Calculated properties

zirconium monocarbide (Fm$\bar{3}$m), lithium diffusing by the vacancy mechanism, on the Zr sublattice, in a pair with one Zr vacancy
functional: DFT (r2SCAN)
Bader charge of Li (at the transition state): 0.83 e
magnetic moment of Li (at the transition state): 0.02 μB
relaxation volume (at the transition state): 13.5 Å³
shortest Li-C distance (at the transition state): 1.96 Å

Li on Ti's site in amorphous TiB2, mean over sites
functional: DFT (r2SCAN)
remark: a learned potential made the glass
Bader charge of Li: 0.85 e
Bader volume of Li: 2.9 Å³
magnetic moment of Li: 0 μB
distance from Li to its nearest atom: 2.24 Å

trimolybdenum silicide (Pm$\bar{3}$n), Li$_{i}$ diffusion
functional: DFT (r2SCAN)
Bader charge of Li (in the lowest state): 0.75 e
magnetic moment of Li (in the lowest state): 0 μB
relaxation volume (in the lowest state): 11.2 Å³
shortest Li-Mo distance (in the lowest state): 2.09 Å
shortest Li-Si distance (in the lowest state): 2.24 Å

amorphous Ta$_{40}$W$_{35}$Si$_{25}$ with one added Li atom, largest-void insertion with ionic relaxation, mean of the per-site values
functional: DFT (r2SCAN)
remark: a learned potential made the glass
Bader charge of Li (at rest): 0.79 e
Bader volume of Li (at rest): 2.6 Å³
magnetic moment of Li (at rest): 0 μB
distance from Li to its nearest atom (at rest): 2.25 Å